First-principles data

Within optB88-vdW//rev-vdW-DF2, N₂O* dissociation to NO* and N* on the PhEt-covered Ru(0001) surface (1.3 PhEt/nm²) (1.59 nm² cell, PhEt: ethylbenzene) (remark: the same calculation in rev-vdW-DF2 missed its lab check on clean surfaces' barriers; the clean surface's value is doubtful; the clean surface's cell may differ in width) is found to have an energy of the transition state less that on the clean surface, both relative to the gas of -0.18 eV.
the reaction SiH4* → SiH3* + H* on Mo(110) precovered with 10.7 O per nm² (1.12 nm² cell) was studied in r²SCAN+rVV10//rev-vdW-DF2 (remark: the same calculation in rev-vdW-DF2 missed its lab check on clean surfaces' barriers; the layer has a lower arrangement that the search missed; it binds differently on the clean surface; the clean surface's value is doubtful), where its energy of the transition state less that on the clean surface, both relative to the gas equals 2.50 eV.
dissociation of adsorbed C₂H₂ into 2 adsorbed CH on Rh(111) at an I precoverage of 4.0 nm⁻² (surface cell area 1.01 nm²) was studied in optB88-vdW//rev-vdW-DF2 (remark: the same calculation in rev-vdW-DF2 missed its lab check on clean surfaces' barriers; only an estimate, as no saddle converged; the clean surface's value is doubtful), where its energy of the transition state less that on the clean surface, both relative to the gas equals 0.42 eV.